crystal  space group  system  functional  remark  result
La₆SiP₂Se₃  C2/m, monoclinic  -  r²SCAN  -  density of states within about 0.4 eV of the Fermi level 0.338 states/eV per atom
TaNbRu  Fmm2, orthorhombic  -  HSE06  doubtful: the average over energy may be far from the value at the Fermi level itself, and can even change the other way  density of states within about 0.4 eV of the Fermi level 0.617 states/eV per atom
RbKPdC2  P3m1  B substituting for C (site 2 of 2), 1 in 12  PBEsol  doubtful  calculated widest gap near the Fermi level 1.037 eV
SrGeSe₃  C2/m, monoclinic  -  PBEsol  -  mean electron mass 0.18 electron masses
melilite-type K₂CoV₂O₇  -  -  DSH  -  calculated widest gap near the Fermi level 5.504 eV; calculated gap between filled and empty levels 5.504 eV; largest spin moment on one atom 2.707 μB
CuAlGe  F4̄3m, cubic  (110) surface plane, 10.1 Å thin film  HSE06  -  work function 4.62 eV
Sn₅PbO₈  P1̄, triclinic  -  LDA  -  energy of formation -1.54 eV per atom
MgPt3O6  Cmmm  Sc substituting for Mg, 1 in 4  PBEsol  doubtful: the moment doesn't fit the electron count, so bands are partly filled on this k-mesh  net spin moment of the cell 0.791 μB; largest spin moment on one atom 0.049 μB
ScInAlN₃  C2/c, monoclinic  (010) surface plane, 9.3 Å thin film  HSE06  -  electron affinity 4.56 eV
Ti4VGa3  I4/mcm  -  PBEsol  -  bulk modulus 137 GPa
orthorhombic tungsten phosphide  -  (010) surface plane, 9.7 Å thin film  r²SCAN  -  mean distance to the nearest neighbour 2.394 Å; distance between the film's outermost nuclei 8.305 Å; shortest distance between two atoms 2.312 Å
NaBiHf2O6  C2/m  Lu substituting for Hf, 1 in 6  PBEsol  -  substitution energy 1.86 eV
La₆Rh₂CoPt  R3, rhombohedral  Pd_Rh (next to 1 Co and 6 La), 1 in every 8 substituted  HSE06  -  substitution energy 0.19 eV
La₂Pd₄Ga₃Si  C222, orthorhombic  Zn_Ga (4-fold site), 1 in every 9 substituted  r²SCAN+D3(BJ)  doubtful: it includes the strain energy of another functional's geometry  substitution energy 0.39 eV
MnFe₄  R3̄m, rhombohedral  Cu_Mn, 1 in every 7 substituted  HISS  -  density of states within about 0.4 eV of the Fermi level 0.289 states/eV per atom; spin polarisation near the Fermi level -40.26 %; net spin moment of the cell 100.1 μB; largest spin moment on one atom 3.763 μB
K₃BiAs₆Se₁₂  P3̄, trigonal  Va_As⁰, simulation box of 44 atoms  HLE17  -  calculated widest gap near the Fermi level 0.741 eV; calculated gap between filled and empty levels 0.741 eV